crystal & symmetry & case & functional & remark & result \\
\hline
amorphous In-Ga-Zn-O (In:Ga:Zn = 3:1:1) & - & O atom (bonded to 3 In and 1 Zn; 3.55 Å from the defect) at interstitial H (charge +1; as a hydroxyl; nearest metals Ga at 2.4 Å, Zn at 2.4 Å, Zn at 2.7 Å, In at 3.0 Å and In at 3.2 Å) & LAK on r2SCAN geometries & such values missed their lab check; a learned potential made the glass & nuclear quadrupole coupling constant C_Q of ¹⁷O 3.08 MHz \\
pristine rhodium (111) substrate & - & Cl atom (bonded to 3 Rh of the surface) of reacted SiHCl3 (split into Cl2Si (on Rh), H (on Rh) and Cl (on Rh)), coverage 1.01 × 10¹⁴ cm⁻² & RPBE ΔSCF on r2SCAN+rVV10 geometries & not checked against measurements; other products may be lower & BE(Cl 2p3/2) + Φ(adsorbate-free surface) − BE(Cl 2p3/2, Cl bonded to Si in SiHCl3 gas) -2.86 eV \\
amorphous Al2O3 with 7.2 OH per nm² & - & Si atom (in a molecule with no bond to the surface; bonded to N and 3 C) of intact adsorbed SiMe3(NEt2), coverage 0.90 per nm² & r2SCAN on r2SCAN+rVV10 geometries & one small patch, and a learned potential made the glass; the surface is metastable, as it has a lower form & Si Bader charge (ground state) 2.85 e; q_Bader(Si) with the core hole (hole charge included) 2.08 e; Bader electrons gained by the adsorbate upon core-hole creation (overestimates the charge transfer) 0.07 \\
single Ge adatom on the Ag(111) surface & - & - & transition-state theory on PBEsol with r2SCAN+rVV10's prefactor & the same calculation in r2SCAN+rVV10 missed its lab check on barriers; the prefactor is assumed, and may be tenfold off & exchange rate per path with a surface atom at 25 °C 0.031 s⁻¹; exchange rate per path with a surface atom at 100 °C 18 s⁻¹; exchange rate per path with a surface atom at 250 °C 26000 s⁻¹; exchange rate per path with a surface atom at 400 °C 1.5e+06 s⁻¹ \\
a-InGaZnO4 obtained at a quenching rate of 3 K ps⁻¹ & - & Zn atom (bonded to 4 O; 3.46 Å from the defect) at interstitial H (charge -1; as H on metal; nearest metals Ga at 1.8 Å, In at 1.9 Å, Ga at 2.6 Å, In at 2.8 Å and Zn at 3.5 Å) & r²SCAN & such values missed their lab check; a learned potential made the glass; usually not the lowest form at this charge; includes a lasting rearrangement of the glass & ⁶⁷Zn quadrupolar coupling constant C_Q -17.2 MHz; quadrupole asymmetry parameter η 0.74 \\
single Ru adatom on monolayer h-BN under 3% of biaxial tension & - & - & HSE06+D3(BJ)//r2SCAN+rVV10 & the same calculation in r2SCAN+rVV10 missed its lab check on metal adatoms & adatom adsorption energy E_ads (gas-phase atom as zero, negative if bound) -1.027 eV \\
Si2N2O & Cmc2_1, #36 & N_O–N_O complex, charge -1, spin 1/2, about Cs symmetry, nucleus: Si with 1 O at 1.62 Å and 3 N at 1.72 to 1.73 Å, 3.14 Å from the atom with the most spin, mean of 2 alike & r2SCAN on HSE06 geometries & this charge is never the stable one; the isotropic part lacks core polarization & isotropic part of the ²⁹Si hyperfine tensor 1.48 MHz; b(²⁹Si) (A∥ = a + 2b) -0.40 MHz \\
V2AlC & P63/mmc & N trapped at a vacancy of C & RPBE on rescaled r2SCAN geometries & not checked against measurements & base-10 logarithm of the number of vacancies per host atom needed to bind half of the nitrogen atoms at 100 °C -39.3; base-10 logarithm of the number of vacancies per host atom needed to bind half of the nitrogen atoms at 400 °C -22.0; base-10 logarithm of the number of vacancies per host atom needed to bind half of the nitrogen atoms at 800 °C -14.0 \\
α-cristobalite SiO2(101) surface with 4.9 single silanol groups per nm² & - & band of the bend of OH bonded to Ir and Si (one mode per cell) at the reacting site after the step O-H* + Ir(EtCp)(cod) → O-Ir(cod)* + EtCpH (cod = 1,5-cyclooctadiene), lateral cell size 1.6 nm² & rev-vdW-DF2 & such values missed their lab check in r2SCAN+rVV10; the product may have lower forms & harmonic vibrational frequency 1032 cm⁻¹ \\
amorphous Ga-Zn oxide (Ga:Zn = 1:1) & - & O atom (bonded to 2 Ga and 1 Zn; 3.32 Å from the defect) at an O vacancy holding two H (charge +2; as one H on metal and a hydroxyl; the missing O was bonded to 2 Ga and 1 Zn; nearest metals Ga at 1.9 Å, Ga at 1.9 Å, Ga at 3.5 Å, Zn at 3.8 Å and Ga at 3.8 Å) & r²SCAN & such values missed their lab check; a learned potential made the glass; includes a lasting rearrangement of the glass; the sign means little, as η is near 1 & nuclear quadrupole coupling constant C_Q of ¹⁷O -5.13 MHz; quadrupole asymmetry parameter η 0.94 \\
the reaction HCHO* → CH2* + O* on Ru(0001) precovered with 2.9 CH2CHCH2 per nm² & - & 1.02 nm² cell & harmonic transition-state theory on optB88-vdW//rev-vdW-DF2 & the same calculation in rev-vdW-DF2 missed its lab check on clean surfaces' barriers & lg(k_fwd/s⁻¹) at 200 °C 5.6; lg(k_fwd/s⁻¹) at 300 °C 7.0; lg(k_fwd/s⁻¹) at 400 °C 8.0; log10 of the reverse rate constant in s⁻¹ at 300 °C, per site at unit coverages -2.4 \\
Al2O3 on (001) germanium & - & Ge atom (bonded to 1 O at 1.84 Å and 3 Ge at 2.49 to 2.55 Å; 0.0 Å from the defect's centre; 0.3 Å into the Ge from the interface) at a Ge dangling bond (backed by three Ge) (charge +1; 0.3 Å into the Ge from the interface) in a stack & r2SCAN ΔSCF on HSE06 geometries & atoms' shifts narrowly missed their lab check; one small model of the interface; includes a wider rearrangement of the stack; a final state kept from drawing electrons into an empty level & Ge 2p binding energy shift with respect to the same atom without the defect 1.13 eV \\
bare (0001)-oriented β-Si3N4 surface & - & Si atom (in Cl2Si; bonded to 2 Cl, and to 3 N of the surface) of the adsorbed product of the step SiCl3* → SiCl2* + Cl* (earlier: Si2Cl6 dissociates at its bond to SiCl3; SiCl3 = trichlorosilyl), coverage 0.67 × 10¹⁴ cm⁻² & HSE06 ΔSCF on r2SCAN+rVV10 geometries & not checked against measurements; the surface is metastable, as it has a lower form; the product may have lower forms & BE(Si 2p3/2) − BE(Si 2p3/2, Si bonded to 3 Cl and Si in Si2Cl6 gas) -0.11 eV \\
C & Fd-3m & Mg on C's site next to N on C's site, charge 0, spin 1/2, about Cs symmetry, nucleus: N with 3 C at 1.48 Å and 1 Mg at 1.80 Å, part of the defect, 3.04 Å from the atom with the most spin & r2SCAN on HSE06 geometries & in a test radical the isotropic part was over 25% off the all-electron value & ¹⁴N isotropic hyperfine coupling constant -1.45 MHz; ¹⁴N anisotropic hyperfine constant b (A∥ = a + 2b) 0.13 MHz \\
4H-SiC & - & Ti_i center, 4H polytype, charge state +2, spin S = 2/2, scattering by free carriers excluded, 1·10²⁰ defects per cm³, 300 K, relaxation-time approx. & r2SCAN + T-matrix and Boltzmann transport & this method missed its lab check on dopants that give free carriers; the defect's scattering is probably a little low; leaves out scattering by the defect's spin or reorientation & frequency below which phonons carry 50% of the heat 2.7 THz; Λ_ph at 50% cumulative κ_ph 1300 nm \\
(2 1 0)-oriented LiF surface & Fm-3m, #225 & slab thickness 16.1 Å, 1×1 surface unit cell, geometry optimized, interplanar distance at the cut 0.89 Å, mixed Li/F termination on both faces, Li at depth 1.67 Å from the uppermost atom & r²SCAN & - & outward displacement from the ideal bulk position 0.12 Å; lateral atomic relaxation from the bulk-truncated position 0.01 Å; QTAIM atomic charge 0.91 e; shortest lithium-fluorine distance 1.909 Å \\
TiSi & Pnma, #62 & freestanding 1.45-nm-thick (010)-oriented thin film, 8-atomic-layer-thick film & RPBE on rescaled r2SCAN geometries & this method missed its lab check on elements' work functions & WF 3.82 eV \\
the reaction CoCl2* → CoCl* + Cl* on Al/Co-terminated CoAl(110) precovered with 6.6 H per nm² & - & 0.91 nm² cell & rev-vdW-DF2 & this method missed its lab check on clean surfaces' barriers; the saddle is mainly another motion than the bond's breaking; the top lies below the separated reactants or products & activation barrier relative to the adsorbed reactant -0.03 eV; reverse activation barrier from the separately adsorbed products 0.51 eV; transition-state level on the energy profile, with the gas-phase reactant as zero -2.77 eV \\
amorphous In-Ga-Zn-O (In:Ga:Zn = 2:1:3) & - & Zn atom (with a share of the trapped electrons; neighbours O at 2.00, 2.02 and 2.09 Å; nearest metal In at 2.70 Å; 4.98 Å from the defect) at interstitial H (charge -1; as a hydroxyl; nearest metals Zn at 2.5 Å, Zn at 2.5 Å, In at 2.7 Å, Ga at 2.7 Å and Zn at 3.2 Å) & r2SCAN ΔSCF & not checked against measurements; a learned potential made the glass; it may ionize in a larger cell; metals trap two of the electrons, and in HSE06 such forms are almost never as stable as charge +1; without the cell's charged background, about 0.2 eV higher per unit of positive charge & ΔE_B(Zn 2p) with respect to the pristine-film Zn average -0.33 eV \\
single Ag atom adsorbed at the B step edge (triangular microfacet) of Zn(0001) & - & - & RPBE & the same calculation in r2SCAN+rVV10 missed its lab check on metal adatoms & adsorption energy at the step foot, relative to the free atom (negative = bound) -1.800 eV \\
HfO2 & Pca2_1, #29 & La_Hf–Al_Hf complex, minimum-energy configuration at every charge state & DD-r2SCAN & not checked against measurements & lowest diagonal component of the elastic dipole tensor in its principal axes, for charge state -2 and a Fermi level at the valence band edge (positive if it swells the crystal) 4.4 eV; elastic dipole tensor, middle principal component, q = -2, E_F at VBM, positive if the defect expands the lattice 15.6 eV; highest principal component of the elastic dipole tensor, P_max (charge state -2, Fermi level at the valence band maximum, positive for expansion of the host) 24.8 eV \\
Si substitutional at the Se site of freestanding single-layer 1T-ZrSe2 & - & - & HSE & a carrier spreads over the cell; such sites, shapes and spins missed their lab check & net spin polarization N_↑ − N_↓ in the +1 charge state 1 μ_B; nearest-neighbor Si–Se distance in charge state +1 2.40 Å; Bader charge on Si (q = +1) 0.21 e \\
Ga on W's site in amorphous Ru46W28N26 & - & mean over sites & r²SCAN & not checked against measurements; a learned potential made the glass; only 2 sites gave a value & E_f of the substitutional defect relative to bulk Ga and bulk W 0.66 eV \\
gaseous BiPh & - & name: phenylbismuth & G0W0@ωB97X-D3(BJ)//ωB97X-D3(BJ) & not checked against measurements & negative of the energy of occupied level 1 relative to vacuum, counted from the highest, degenerate levels grouped 7.6 eV; negative of the energy of occupied level 2 relative to vacuum, counted from the highest, degenerate levels grouped 8.1 eV; negative of the energy of occupied level 3 relative to vacuum, counted from the highest, degenerate levels grouped 9.2 eV; negative of the energy of occupied level 4 relative to vacuum, counted from the highest, degenerate levels grouped 9.6 eV; negative of the energy of occupied level 5 relative to vacuum, counted from the highest, degenerate levels grouped 9.6 eV; negative of the energy of occupied level 6 relative to vacuum, counted from the highest, degenerate levels grouped 9.9 eV \\